PET-MAD-S 1.6 (machine-learned potential) predicts that In3NSb2 [No. 156] has an enthalpy of formation of 0.14 eV atom⁻¹.
GGA-PBEsol predicts that RuCoPtSi6 [P-3m1] (P-3m1 order with 0% unlike pairs) has an enthalpy of formation of -0.47 eV atom⁻¹.
SevenNet-0 (machine-learned potential) gives TiTaSi4 [No. 38] an enthalpy of formation of -0.51 eV atom⁻¹.
rSCAN gives SnWO5 [No. 6] (remark: doubtful: it includes the strain energy of another functional's geometry) an enthalpy of formation of -1.97 eV atom⁻¹.